Simulation summary

[DFT-LDA] TiTaN2 (Imm2, orthorhombic), 75% unlike-species pairs, Imm2 ordering (remark: doubtful: it includes the strain energy of another functional's geometry): ΔE relative to the Imm2 ordered structure (62% unlike pairs) = -9.412 meV atom⁻¹
[MACE-MPA-0 (machine-learned potential)] Ta2CN (P-6m2, hexagonal): ΔE relative to the Imm2 ordered structure (62% unlike pairs) = -28.69 meV atom⁻¹